compound  symmetry  system  method  remark  result
monoclinic ZrO2  P21/c  Mg on Zr's site next to a vacancy of O, charge +1, spin 1/2, on the O site with 3 Zr at a mean 2.09 Å, about C1 symmetry, nucleus: Zr with 7 O at 2.05 to 2.31 Å, 2.31 Å from the atom with the most spin  DD-PBE0 on HSE06 geometries  this charge is never the stable one  ⁹¹Zr quadrupole coupling constant CQ -32.2 MHz; local spin population from Voronoi analysis -0.010 electrons
ordered Hf₀.₅Zr₀.₅O₂  Pc  W_Hf–Al_Zr, polar orthorhombic phase, Hf and Zr in alternate (001) planes, charge -2, spin 3/2, about C1 symmetry, nucleus: Zr with 7 O at 2.02 to 2.41 Å, 3.06 Å from the atom with the most spin  DD-PBE0 on HSE06 geometries  not checked against measurements  ⁹¹Zr quadrupole coupling constant CQ 28.4 MHz